Computed values

otherwise H-terminated Si(110), reaction Si3H8(g) → SiH(SiH3)2* + H* (dissociative adsorption) at two top atoms that surface each other across a trough (bare Si and bare Si), 1.25 nm² cell / HSE06-D3(BJ)//r²SCAN+rVV10 (remark: not checked against measurements) / E_ads of the unreacted molecule (negative = bound) -0.61 eV / energy of reaction, from isolated reactants to product -2.84 eV
α-cristobalite SiO2(101) with single silanols (one OH per surface Si) at 4.9 per nm², reaction O-Ta(NMe2)4* + H2O → O-Ta(NMe2)3(OH)* + HNMe2 (co-reactant's ligand exchange; following O-H* + Ta(NMe2)5 → O-Ta(NMe2)4* + HNMe2; the grafted Ta is bonded to one O of the surface), 1.63 nm² cell / r²SCAN+rVV10 (remark: not checked against measurements) / E_ads of the unreacted molecule (negative = bound) -0.70 eV / reaction energy with both reactants and products at infinite separation -0.43 eV / best-site reaction energy including product desorption, from separated reactants to separated products (best of the sites found) -0.67 eV / reaction energy to the adsorbed product state, referenced to the separated reactants, before desorption -1.45 eV / desorption energy of the gaseous product 1.02 eV
NiCl2(10-14), ligand transfer Cl* + Al(CH3)3 → CH3* + AlCl(CH3)2, which hands CH3 to a top Ni atom (originally bonded to 5 Cl), 1.44 nm² cell / RPBE//r²SCAN+rVV10 (remark: not checked against measurements) / adsorption energy E_ads prior to reaction, with negative values for exothermic adsorption 0.06 eV / reaction energy from the separated reactants to the separated products, in the surface's lowest form found 0.52 eV
bare α-Al2O3(0001), etch step CHF3(g) → CF2 (near the surface, with no covalent bond to it) + F (on 1 Al) + H (on 1 O) (CHF3 breaking its C-F bond), 1.37 nm² cell / RPBE//r²SCAN+rVV10 (remark: not checked against measurements) / adsorption energy E_ads prior to reaction, with negative values for exothermic adsorption -0.18 eV / reaction energy referenced to the separated reactants 0.26 eV
clean GaN(10-10), reaction N2H4(g) → N2H3* + H* (dissociative adsorption; N2H3 goes to the Ga atom and H to the N atom) at two bonded surface atoms (bare Ga and bare N), 1.32 nm² cell / rev-vdW-DF2//r²SCAN+rVV10 (remark: not checked against measurements) / E_ads of the unreacted molecule (negative = bound) -2.01 eV / energy of reaction, from isolated reactants to product -2.88 eV
α-AlF3 (01-12) surface with one additional AlF3 unit on it, ligand transfer F* + SiCl(CH3)3 → Cl* + SiF(CH3)3, which hands Cl to the added Al atom (originally bonded to 5 F), 1.92 nm² cell / rev-vdW-DF2//r²SCAN+rVV10 (remark: not checked against measurements) / adsorption energy E_ads prior to reaction, with negative values for exothermic adsorption -0.96 eV / energy of the separated products relative to the separated reactants -0.04 eV / reaction energy to the adsorbed products, referenced to the separated reactants, excluding desorption -0.53 eV / product desorption energy 0.48 eV
bare Mo(110) facet, reaction SiH2Cl2 → SiH2Cl* + Cl* (dissociative adsorption), 1.12 nm² cell / rev-vdW-DF2//r²SCAN+rVV10 (remark: not checked against measurements) / E_ads of the unreacted molecule (negative = bound) -2.57 eV / energy of reaction, from isolated reactants to product -3.51 eV
clean Si(001)-2×1 with a single Ge atom immediately beneath the site, reaction SiH4(g) → SiH3* + H* (dissociative adsorption) at the two atoms of one dimer (bare Si and bare Si), 2.36 nm² cell / r²SCAN+rVV10 (remark: not checked against measurements) / E_ads of the unreacted molecule (negative = bound) -0.42 eV / energy of reaction, from isolated reactants to product -2.29 eV
fluorinated monoclinic HfO2(-111), with 18.3 F per nm², ligand transfer F* + Si(CH3)4 → CH3* + SiF(CH3)3, which hands CH3 to a top Hf atom (originally bonded to 5 F and 3 O), 1.31 nm² cell / rev-vdW-DF2//r²SCAN+rVV10 (remark: not checked against measurements; the starting site has a lower form; the surface is metastable, as it has a lower form) / adsorption energy E_ads prior to reaction, with negative values for exothermic adsorption -0.30 eV / reaction energy from the separated reactants to the separated products, in the surface's lowest form found 0.74 eV
clean GaAs(001)-(2×4)β2, reaction H2S(g) → SH* + H* (dissociative adsorption; SH goes to the Ga atom and H to the As atom) at a threefold atom at the trench's edge and the dimer atom that it bears (bare Ga and bare As), 2.55 nm² cell / r²SCAN+rVV10 (remark: not checked against measurements) / E_ads of the unreacted molecule (negative = bound) -0.78 eV / energy of reaction, from isolated reactants to product -1.08 eV
amorphous Si3N4 surface terminated with 4.3 NH2 and 4.3 NH per nm², etch step (*N)2SiF2 + H2O(g) → (*N)SiF2(OH) + *NH (H2O breaking the Si-N back bond; once the site has reacted with 1 HF), at the Si that starts bonded to F at 1.59, F at 1.60, N at 1.72 and N at 1.73 Å, whose 1.72 Å bond breaks, 1.16 nm² cell / r²SCAN+rVV10 (remark: not checked against measurements; one patch of a glass that a learned potential made; one site of one small amorphous model; the surface is metastable, as it has a lower form) / adsorption energy ΔE_ads of the unreacted species (more negative = more strongly bound) -0.67 eV / energy change on forming the product from the separated reactants at the most favourable site identified -1.35 eV
uncovered Cu(111) surface, etch step CH3F(g) → CH3 (on 3 Cu) + F (on 3 Cu) (CH3F breaking its C-F bond), 0.88 nm² cell / r²SCAN+rVV10 (remark: not checked against measurements) / adsorption energy E_ads prior to reaction, with negative values for exothermic adsorption -0.28 eV / reaction energy referenced to the separated reactants -0.93 eV